* electron-induced cleavage of a free TiF(NH2) molecule into neutral TiF, the NH2⁺ fragment ion and 2 outgoing electrons: ωB97M-V//ωB97X-D3(BJ) (remark: not checked against measurements) thermochemical threshold at 0 K 15.11 eV
* gas-phase ion-pair formation e⁻ + GeMe3(SMe) → GeMe2(SMe)⁺ + CH3⁻ + e⁻: r²SCAN-D4//ωB97X-D3(BJ) (remark: not checked against measurements) thermochemical threshold at 0 K 9.38 eV
* the gas-phase dissociative ionization e⁻ + Zr(NMe2) → Zr⁺ + NMe2 + 2 e⁻: r²SCAN-D4//ωB97X-D3(BJ) (remark: not checked against measurements; a ground state's spin is unsure; an atom's spin-orbit lowering may be too small) thermochemical threshold at 0 K 9.77 eV
* gas-phase ion-pair formation e⁻ + AlCl2(dmae) → AlCl(dmae)⁺ + Cl⁻ + e⁻, dmae: 2-dimethylaminoethoxo: PBE0-D3(BJ)//ωB97X-D3(BJ) (remark: not checked against measurements) thermochemical threshold at 0 K 7.42 eV
* dissociative attachment of a free electron to SiBr3I (gas phase, products SiBr2I⁻ and Br): CCSD(T)//ωB97X-D3(BJ) (remark: not checked against measurements) thermochemical threshold at 0 K 0.50 eV
* dissociative (e,2e) reaction of gas-phase CHI leading to neutral CH and the I⁺ ion: r²SCAN-D4//ωB97X-D3(BJ) (remark: a ground state's spin is unsure) thermochemical threshold at 0 K 13.22 eV
* F⁻ production by DEA to gas-phase SiHFCl2 with SiHCl2 as the neutral fragment: r²SCAN-D4//ωB97X-D3(BJ) (remark: not checked against measurements) thermochemical threshold at 0 K 3.19 eV
* the gas-phase dissociative electron attachment e⁻ + CF3CH2CF3 → CF3CHCF3 + H⁻, parent molecule: 1,1,1,3,3,3-hexafluoropropane: B2GP-PLYP-D3(BJ)//ωB97X-D3(BJ) (remark: not checked against measurements) thermochemical threshold at 0 K 3.89 eV
* gas-phase dissociative ionization e⁻ + Mo(EtCp)(CO)2(NO) → Mo(CO)2(NO) + EtCp⁺ + 2 e⁻: r²SCAN-D4//ωB97X-D3(BJ) (remark: not checked against measurements; the double hybrid and the other functionals disagree; a ground state's spin is unsure) thermochemical threshold at 0 K 12.55 eV
* the gas-phase dissociative ionization e⁻ + AlMe2(OSiH3) → AlMe2⁺ + SiH3O + 2 e⁻: CCSD(T)//ωB97X-D3(BJ) (remark: not checked against measurements) thermochemical threshold at 0 K 12.18 eV
* electron-induced fragmentation of gas-phase BeF into F⁺, a neutral beryllium atom and 2 outgoing electrons: PBE0-D3(BJ)//ωB97X-D3(BJ) (remark: not checked against measurements) thermochemical threshold at 0 K 23.30 eV
* dissociative electron ionisation of an isolated Ni(CO)(N2) molecule into Ni(N2)⁺, neutral CO and 2 outgoing electrons: CCSD(T)//ωB97X-D3(BJ) (remark: not checked against measurements; a large triples correction) thermochemical threshold at 0 K 9.55 eV
* the gas-phase ion-pair formation e⁻ + Mg(OH)(OMe) → Mg(OH)⁺ + OCH3⁻ + e⁻: r²SCAN-D4//ωB97X-D3(BJ) (remark: not checked against measurements) thermochemical threshold at 0 K 9.86 eV
* gas-phase ion-pair formation e⁻ + AlH(NEtMe2) → AlH⁻ + NEtMe2⁺ + e⁻: ωB97M-V//ωB97X-D3(BJ) (remark: not checked against measurements) thermochemical threshold at 0 K 8.24 eV
* electron-induced cleavage of a free Mo(NH2)2 molecule into neutral Mo(NH2), the NH2⁺ fragment ion and 2 outgoing electrons: r²SCAN-D4//ωB97X-D3(BJ) (remark: not checked against measurements; a structure keeps a stray imaginary mode) thermochemical threshold at 0 K 14.56 eV
* gas-phase dissociative electron attachment e⁻ + GeCl3(OEt) → GeCl2(OEt)⁻ + Cl: r²SCAN-D4//ωB97X-D3(BJ) (remark: not checked against measurements) thermochemical threshold at 0 K 0.43 eV